Relaxed structures from a DFT study of the reaction PH3(g) → PH2* + H* (dissociative adsorption) at two neighbouring top atoms (bare Si and bare Si) on otherwise H-covered 4H-SiC(0001)

They can include metastable forms and reference structures, such as a clean host or a free molecule. Learned potentials proposed many of the starting structures, and made any amorphous part.

A slab (C48H25PSi48), relaxed in r2SCAN+rVV10 with the first 36 atoms held:
122
Lattice="10.6518 0 0 -5.3259 9.2247 0 0 0 27.5" pbc="T T F"
H 1.775 0 6
H 7.101 0 6
H -0.888 1.538 6
H 4.438 1.538 6
H 1.775 3.075 6
H 7.101 3.075 6
H -0.888 4.612 6
H 4.438 4.612 6
H -3.551 6.15 6
H 1.775 6.15 6
H -0.888 7.687 6
H 4.438 7.687 6
C 1.775 0 7.08
C 7.101 0 7.08
C -0.888 1.538 7.08
C 4.438 1.538 7.08
C 1.775 3.075 7.08
C 7.101 3.075 7.08
C -0.888 4.612 7.08
C 4.438 4.612 7.08
C -3.551 6.15 7.08
C 1.775 6.15 7.08
C -0.888 7.687 7.08
C 4.438 7.687 7.08
Si 3.551 0 7.707
Si 8.877 0 7.707
Si 0.888 1.538 7.707
Si 6.213 1.538 7.707
Si -1.775 3.075 7.707
Si 3.551 3.075 7.707
Si 0.888 4.612 7.707
Si 6.213 4.612 7.707
Si -1.775 6.15 7.707
Si 3.551 6.15 7.707
Si -4.438 7.687 7.707
Si 0.888 7.687 7.707
C 3.551 0 9.589
C 0.887 1.538 9.589
C 6.213 1.537 9.588
C -1.775 3.076 9.588
C 3.551 3.076 9.589
C 0.889 4.613 9.588
C 6.213 4.614 9.589
C 3.55 6.149 9.591
C -1.774 6.15 9.59
C -4.437 7.686 9.588
C 0.887 7.686 9.59
C 3.549 9.223 9.587
Si 2.664 1.54 10.222
Si 7.99 1.538 10.219
Si 0.001 3.078 10.222
Si 5.326 3.076 10.223
Si -2.663 4.613 10.222
Si 2.662 4.612 10.229
Si 0.001 6.147 10.228
Si 5.325 6.15 10.224
Si -2.662 7.687 10.222
Si 2.662 7.686 10.223
Si 0 9.224 10.222
Si 5.324 9.222 10.217
C 5.326 -0.001 12.116
C 2.663 1.54 12.111
C 7.992 1.538 12.107
C -0.001 3.079 12.11
C 5.326 3.076 12.108
C -2.664 4.615 12.112
C 2.663 4.613 12.119
C 0.003 6.144 12.118
C 5.325 6.151 12.12
C -2.662 7.689 12.117
C 2.66 7.685 12.114
C 5.324 9.221 12.101
Si 3.551 0.007 12.731
Si 0.884 1.545 12.725
Si 6.217 1.541 12.731
Si -1.773 3.078 12.734
Si 6.213 4.609 12.739
Si -1.771 6.147 12.74
Si 3.547 6.147 12.748
Si -4.44 7.69 12.731
Si 0.885 7.682 12.743
Si 3.55 9.222 12.729
Si 3.546 3.078 12.756
Si 0.895 4.6 12.774
C 3.551 0.012 14.64
C 0.87 1.54 14.587
C 6.223 1.537 14.612
C -1.773 3.08 14.619
C 3.556 3.077 14.621
C 6.214 4.614 14.626
C -1.773 6.149 14.628
C 3.549 6.15 14.638
C -4.435 7.69 14.646
C 0.884 7.686 14.633
C 3.546 9.222 14.616
C 0.896 4.597 14.653
Si 1.759 0.04 15.131
Si 7.099 0.001 15.234
Si 9.761 1.539 15.212
Si 4.453 1.569 15.232
Si 7.106 3.075 15.235
Si 4.433 4.6 15.247
Si -3.542 6.139 15.24
Si -0.889 7.683 15.238
Si 4.426 7.69 15.24
Si -0.871 4.608 15.252
Si 1.767 6.134 15.259
Si 1.786 3.029 15.442
H 7.106 0.011 16.728
H 9.741 1.547 16.706
H 4.512 1.559 16.722
H 7.104 3.067 16.728
H -0.913 4.612 16.744
H 4.444 4.608 16.74
H -3.541 6.139 16.735
H -0.912 7.696 16.737
H 4.442 7.716 16.738
H 1.777 6.166 16.751
P 1.78 0.36 17.466
H 0.73 1.098 18.017
H 2.936 0.774 18.14
H -3.729 8.318 18.082

A slab (C48H25PSi48), relaxed in r2SCAN+rVV10 with the first 36 atoms held:
122
Lattice="10.6518 0 0 -5.3259 9.2247 0 0 0 27.5" pbc="T T F"
H 1.775 0 6
H 7.101 0 6
H -0.888 1.538 6
H 4.438 1.538 6
H 1.775 3.075 6
H 7.101 3.075 6
H -0.888 4.612 6
H 4.438 4.612 6
H -3.551 6.15 6
H 1.775 6.15 6
H -0.888 7.687 6
H 4.438 7.687 6
C 1.775 0 7.08
C 7.101 0 7.08
C -0.888 1.538 7.08
C 4.438 1.538 7.08
C 1.775 3.075 7.08
C 7.101 3.075 7.08
C -0.888 4.612 7.08
C 4.438 4.612 7.08
C -3.551 6.15 7.08
C 1.775 6.15 7.08
C -0.888 7.687 7.08
C 4.438 7.687 7.08
Si 3.551 0 7.707
Si 8.877 0 7.707
Si 0.888 1.538 7.707
Si 6.213 1.538 7.707
Si -1.775 3.075 7.707
Si 3.551 3.075 7.707
Si 0.888 4.612 7.707
Si 6.213 4.612 7.707
Si -1.775 6.15 7.707
Si 3.551 6.15 7.707
Si -4.438 7.687 7.707
Si 0.888 7.687 7.707
C 0.887 1.537 9.589
C 6.213 1.538 9.588
C -1.777 3.076 9.587
C 3.551 3.075 9.589
C 0.889 4.614 9.588
C 6.213 4.613 9.59
C 3.552 6.149 9.59
C -1.776 6.151 9.591
C -4.437 7.687 9.588
C 0.887 7.686 9.589
C -1.775 9.224 9.589
C 3.551 9.224 9.588
Si 5.326 -0.001 10.223
Si 2.664 1.535 10.222
Si 7.99 1.537 10.219
Si -0.001 3.078 10.217
Si 5.326 3.076 10.222
Si -2.664 4.614 10.223
Si 2.664 4.612 10.222
Si -0.001 6.15 10.224
Si 5.327 6.152 10.228
Si -2.664 7.688 10.229
Si 2.662 7.686 10.222
Si -5.325 9.222 10.222
C 5.326 -0.001 12.108
C 2.663 1.535 12.111
C 7.992 1.537 12.107
C -0.002 3.079 12.101
C 5.326 3.076 12.116
C 2.664 4.611 12.117
C 7.986 4.615 12.114
C -0.001 6.149 12.12
C 5.328 6.155 12.118
C -2.663 7.687 12.119
C 2.662 7.685 12.112
C 5.325 9.22 12.11
Si 0.884 1.53 12.725
Si 6.217 1.533 12.731
Si -1.776 3.077 12.73
Si 3.551 3.068 12.731
Si 0.886 4.609 12.731
Si 6.211 4.618 12.743
Si -1.779 6.152 12.748
Si 3.555 6.152 12.74
Si 0.887 7.69 12.739
Si 3.553 9.221 12.735
Si -4.431 7.699 12.774
Si -1.78 9.221 12.757
C 0.87 1.535 14.587
C 6.223 1.537 14.613
C 3.551 3.063 14.64
C 8.872 3.078 14.616
C 0.891 4.61 14.646
C 6.21 4.614 14.633
C -1.777 6.15 14.638
C 3.553 6.151 14.628
C 0.889 7.686 14.626
C -1.77 9.223 14.622
C 3.552 9.219 14.619
C -4.43 7.703 14.653
Si 1.759 3.036 15.131
Si 7.106 0 15.235
Si 4.453 1.505 15.232
Si 9.761 1.535 15.213
Si 7.099 3.074 15.234
Si -0.899 4.609 15.24
Si 4.437 4.616 15.238
Si 1.784 6.161 15.239
Si -0.893 7.7 15.247
Si -3.559 6.166 15.259
Si 4.456 7.691 15.252
Si 1.786 0.046 15.444
H 7.104 0.008 16.728
H 4.512 1.516 16.722
H 9.741 1.529 16.706
H 7.106 3.064 16.728
H -0.884 4.583 16.738
H 4.414 4.603 16.737
H 1.785 6.16 16.735
H -0.882 7.691 16.74
H 4.413 7.687 16.745
H 7.103 6.133 16.751
P 1.78 2.722 17.465
H 0.734 1.981 18.02
H 2.94 2.315 18.136
H 1.596 3.99 18.078

A slab (C48H25PSi48), relaxed in r2SCAN+rVV10 with the first 36 atoms held:
122
Lattice="10.6518 0 0 -5.3259 9.2247 0 0 0 27.5" pbc="T T F"
H 1.775 0 6
H 7.101 0 6
H -0.888 1.538 6
H 4.438 1.538 6
H 1.775 3.075 6
H 7.101 3.075 6
H -0.888 4.612 6
H 4.438 4.612 6
H -3.551 6.15 6
H 1.775 6.15 6
H -0.888 7.687 6
H 4.438 7.687 6
C 1.775 0 7.08
C 7.101 0 7.08
C -0.888 1.538 7.08
C 4.438 1.538 7.08
C 1.775 3.075 7.08
C 7.101 3.075 7.08
C -0.888 4.612 7.08
C 4.438 4.612 7.08
C -3.551 6.15 7.08
C 1.775 6.15 7.08
C -0.888 7.687 7.08
C 4.438 7.687 7.08
Si 3.551 0 7.707
Si 8.877 0 7.707
Si 0.888 1.538 7.707
Si 6.213 1.538 7.707
Si -1.775 3.075 7.707
Si 3.551 3.075 7.707
Si 0.888 4.612 7.707
Si 6.213 4.612 7.707
Si -1.775 6.15 7.707
Si 3.551 6.15 7.707
Si -4.438 7.687 7.707
Si 0.888 7.687 7.707
C 3.551 0 9.589
C 0.887 1.538 9.589
C 6.213 1.537 9.588
C -1.775 3.076 9.588
C 3.551 3.076 9.589
C 0.889 4.613 9.588
C 6.213 4.614 9.589
C 3.55 6.149 9.591
C -1.774 6.15 9.59
C -4.437 7.686 9.588
C 0.887 7.686 9.59
C 3.549 9.223 9.587
Si 5.326 -0.001 10.222
Si 2.664 1.54 10.222
Si 7.99 1.538 10.219
Si 0.001 3.078 10.222
Si 5.326 3.076 10.223
Si -2.663 4.613 10.222
Si 2.662 4.612 10.229
Si 0.001 6.147 10.228
Si 5.325 6.15 10.224
Si -2.662 7.687 10.222
Si 2.662 7.686 10.223
Si 5.324 9.222 10.217
C 5.326 -0.001 12.116
C 2.663 1.54 12.111
C 7.992 1.538 12.107
C -0.001 3.079 12.109
C 5.326 3.076 12.108
C -2.664 4.615 12.112
C 2.663 4.613 12.119
C 0.003 6.144 12.118
C 5.325 6.151 12.12
C -2.662 7.689 12.117
C 2.66 7.685 12.114
C 5.324 9.221 12.101
Si 3.551 0.007 12.731
Si 0.884 1.545 12.725
Si 6.217 1.541 12.731
Si -1.773 3.078 12.734
Si 6.213 4.609 12.739
Si -1.771 6.147 12.74
Si 3.547 6.147 12.748
Si -4.44 7.69 12.731
Si 0.885 7.682 12.743
Si 3.55 9.222 12.729
Si 3.546 3.078 12.756
Si 0.895 4.6 12.774
C 3.551 0.012 14.64
C 0.87 1.54 14.587
C 6.223 1.537 14.612
C -1.774 3.08 14.619
C 3.556 3.077 14.621
C 6.214 4.614 14.626
C -1.773 6.149 14.628
C 3.549 6.15 14.638
C -4.435 7.69 14.647
C 0.884 7.686 14.633
C 3.546 9.222 14.616
C 0.896 4.597 14.653
Si 1.759 0.04 15.131
Si 7.099 0.001 15.234
Si 9.761 1.539 15.212
Si 4.453 1.569 15.232
Si 7.106 3.075 15.235
Si 4.433 4.6 15.247
Si -3.542 6.139 15.24
Si -0.889 7.683 15.238
Si 4.426 7.69 15.24
Si -0.871 4.608 15.252
Si 1.767 6.134 15.259
Si 1.786 3.029 15.442
H 7.106 0.011 16.728
H 9.741 1.547 16.706
H 4.512 1.559 16.722
H 7.104 3.067 16.728
H -0.913 4.612 16.744
H 4.444 4.608 16.74
H -3.541 6.139 16.735
H -0.912 7.696 16.737
H 4.442 7.716 16.738
H 1.777 6.166 16.751
P 1.779 0.361 17.466
H 0.728 1.099 18.015
H 2.935 0.776 18.142
H -3.729 8.32 18.083

A slab (C48H25PSi48), relaxed in r2SCAN+rVV10 with the first 36 atoms held:
122
Lattice="10.6518 0 0 -5.3259 9.2247 0 0 0 27.5" pbc="T T F"
H 1.775 0 6
H 7.101 0 6
H -0.888 1.538 6
H 4.438 1.538 6
H 1.775 3.075 6
H 7.101 3.075 6
H -0.888 4.612 6
H 4.438 4.612 6
H -3.551 6.15 6
H 1.775 6.15 6
H -0.888 7.687 6
H 4.438 7.687 6
C 1.775 0 7.08
C 7.101 0 7.08
C -0.888 1.538 7.08
C 4.438 1.538 7.08
C 1.775 3.075 7.08
C 7.101 3.075 7.08
C -0.888 4.612 7.08
C 4.438 4.612 7.08
C -3.551 6.15 7.08
C 1.775 6.15 7.08
C -0.888 7.687 7.08
C 4.438 7.687 7.08
Si 3.551 0 7.707
Si 8.877 0 7.707
Si 0.888 1.538 7.707
Si 6.213 1.538 7.707
Si -1.775 3.075 7.707
Si 3.551 3.075 7.707
Si 0.888 4.612 7.707
Si 6.213 4.612 7.707
Si -1.775 6.15 7.707
Si 3.551 6.15 7.707
Si -4.438 7.687 7.707
Si 0.888 7.687 7.707
C 3.551 0 9.589
C 0.887 1.538 9.589
C 6.213 1.537 9.588
C -1.775 3.076 9.588
C 3.551 3.076 9.589
C 0.889 4.613 9.588
C 6.213 4.614 9.589
C 3.55 6.149 9.591
C -1.774 6.15 9.59
C -4.437 7.686 9.588
C 0.887 7.686 9.59
C 3.549 9.224 9.587
Si 5.326 -0.001 10.222
Si 2.664 1.54 10.222
Si 7.99 1.538 10.219
Si 0.001 3.078 10.222
Si 5.326 3.076 10.223
Si -2.663 4.613 10.222
Si 2.662 4.612 10.229
Si 0.001 6.147 10.228
Si 5.325 6.15 10.224
Si -2.662 7.687 10.222
Si 2.662 7.686 10.223
Si 5.324 9.222 10.217
C 5.326 -0.001 12.116
C 2.663 1.54 12.111
C 7.992 1.538 12.107
C -0.001 3.079 12.109
C 5.326 3.076 12.108
C -2.664 4.615 12.112
C 2.662 4.613 12.119
C 0.003 6.144 12.119
C 5.325 6.151 12.12
C -2.662 7.689 12.118
C 2.66 7.685 12.114
C 5.324 9.221 12.101
Si 3.551 0.007 12.731
Si 0.884 1.545 12.725
Si 6.217 1.542 12.731
Si -1.773 3.078 12.734
Si 6.213 4.61 12.739
Si -1.771 6.147 12.74
Si 3.547 6.148 12.748
Si -4.44 7.69 12.732
Si 0.885 7.682 12.743
Si 3.55 9.222 12.73
Si 3.546 3.078 12.757
Si 0.895 4.601 12.774
C 3.552 0.012 14.641
C 0.87 1.54 14.587
C 6.223 1.538 14.613
C -1.774 3.081 14.619
C 3.556 3.077 14.622
C 6.214 4.614 14.627
C -1.773 6.149 14.628
C 3.549 6.15 14.638
C -4.435 7.69 14.647
C 0.884 7.686 14.633
C 3.546 9.222 14.616
C 0.896 4.597 14.653
Si 1.759 0.04 15.132
Si 7.099 0.001 15.234
Si 9.761 1.54 15.212
Si 4.454 1.57 15.232
Si 7.106 3.075 15.235
Si 4.433 4.6 15.247
Si -3.542 6.139 15.24
Si -0.889 7.683 15.239
Si 4.426 7.69 15.24
Si -0.87 4.608 15.253
Si 1.767 6.134 15.259
Si 1.786 3.029 15.443
H 7.106 0.011 16.728
H 9.741 1.547 16.706
H 4.513 1.559 16.722
H 7.105 3.067 16.728
H -0.913 4.611 16.745
H 4.444 4.608 16.74
H -3.541 6.139 16.735
H -0.911 7.696 16.738
H 4.441 7.717 16.738
H 1.777 6.166 16.751
P 1.779 0.362 17.465
H 0.729 1.104 18.011
H 2.935 0.774 18.141
H -3.733 8.322 18.083
